Calculated properties

Crystal  Space group  Functional  Remark  Result
tetragonal ScFe4P2  P4_2/mnm  DFT-r2SCAN  -  max. phonon frequency 433 1/cm; average phonon frequency 230 1/cm; Debye temperature from the mean phonon frequency 441 K; largest phonon band gap 22 1/cm; energy of zero-point lattice vibrations 42.7 meV atom⁻¹; c_v at 298 K 0.471 J g⁻¹ K⁻¹
monoclinic CuC10N3H9Cl2  C2  r2SCAN+rVV10  -  max. phonon frequency 3434 1/cm; highest Γ-point LO phonon wavenumber 3434 1/cm; average phonon frequency 1058 1/cm; Debye temperature from the mean phonon frequency 2030 K; largest phonon band gap 1517 1/cm; energy of zero-point lattice vibrations 196.8 meV atom⁻¹
InS  C2/m  r2SCAN+rVV10  -  max. phonon frequency 316 1/cm; average phonon frequency 175 1/cm; Debye temperature from the mean phonon frequency 335 K; largest phonon band gap 23 1/cm; energy of zero-point lattice vibrations 32.5 meV atom⁻¹; c_v at 298 K 0.316 J g⁻¹ K⁻¹
monoclinic Ho2O2(SO4)  C2/c  DFT-r2SCAN  -  max. phonon frequency 1244 1/cm; highest Γ-point LO phonon wavenumber 1243 1/cm; average phonon frequency 440 1/cm; Debye temperature from the mean phonon frequency 844 K; largest phonon band gap 325 1/cm; energy of zero-point lattice vibrations 81.8 meV atom⁻¹
monoclinic Na6ZnSn2  C2/m  DFT-r2SCAN  may be too low, without LO-TO splitting  max. phonon frequency 243 1/cm
monoclinic Ba2SrBiO6  P2_1/c  DFT-r2SCAN  may be too low, without LO-TO splitting  max. phonon frequency 602 1/cm
monoclinic Hg2Mn3O8  C2/m  r2SCAN+U  -  max. phonon frequency 697 1/cm; highest Γ-point LO phonon wavenumber 676 1/cm; average phonon frequency 368 1/cm; Debye temperature from the mean phonon frequency 707 K; largest phonon band gap 0 1/cm; energy of zero-point lattice vibrations 68.5 meV atom⁻¹
monoclinic Sr7Os4O19  C2/m  DFT-r2SCAN  may be too low, without LO-TO splitting  max. phonon frequency 786 1/cm
B2 RuGa  Pm-3m  DFT-r2SCAN  -  max. phonon frequency 260 1/cm; average phonon frequency 167 1/cm; Debye temperature from the mean phonon frequency 320 K; largest phonon band gap 0 1/cm; energy of zero-point lattice vibrations 31.1 meV atom⁻¹; c_v at 298 K 0.275 J g⁻¹ K⁻¹
Te2Se  R3m  r2SCAN+rVV10  -  max. phonon frequency 205 1/cm; highest Γ-point LO phonon wavenumber 205 1/cm; average phonon frequency 98 1/cm; Debye temperature from the mean phonon frequency 187 K; largest phonon band gap 0 1/cm; energy of zero-point lattice vibrations 18.1 meV atom⁻¹
tetragonal AgMn2InS4  I-42m  DFT-r2SCAN  -  max. phonon frequency 343 1/cm; highest Γ-point LO phonon wavenumber 343 1/cm; average phonon frequency 188 1/cm; Debye temperature from the mean phonon frequency 360 K; largest phonon band gap 52 1/cm; energy of zero-point lattice vibrations 34.9 meV atom⁻¹
SrGa4S7  Pmn21  DFT-r2SCAN  -  max. phonon frequency 424 1/cm; highest Γ-point LO phonon wavenumber 424 1/cm; average phonon frequency 215 1/cm; Debye temperature from the mean phonon frequency 413 K; largest phonon band gap 33 1/cm; energy of zero-point lattice vibrations 40.1 meV atom⁻¹
monoclinic AlH2P3O10·2H2O  P2/c  r2SCAN+rVV10  -  max. phonon frequency 3741 1/cm; highest Γ-point LO phonon wavenumber 3741 1/cm
tetragonal K4Re2OCl10  I4/mmm  r2SCAN+rVV10  -  max. phonon frequency 878 1/cm; highest Γ-point LO phonon wavenumber 878 1/cm; average phonon frequency 177 1/cm; Debye temperature from the mean phonon frequency 340 K; largest phonon band gap 489 1/cm; energy of zero-point lattice vibrations 33.0 meV atom⁻¹
tetragonal NaAlH4  I4_1/a  DFT-r2SCAN  -  max. phonon frequency 1821 1/cm; average phonon frequency 750 1/cm; Debye temperature from the mean phonon frequency 1439 K; largest phonon band gap 731 1/cm; energy of zero-point lattice vibrations 139.5 meV atom⁻¹; c_v at 298 K 1.43 J g⁻¹ K⁻¹
orthorhombic BaAu2SiS4  I222  r2SCAN+rVV10  -  max. phonon frequency 521 1/cm; highest Γ-point LO phonon wavenumber 520 1/cm; average phonon frequency 205 1/cm; Debye temperature from the mean phonon frequency 393 K; largest phonon band gap 99 1/cm; energy of zero-point lattice vibrations 38.1 meV atom⁻¹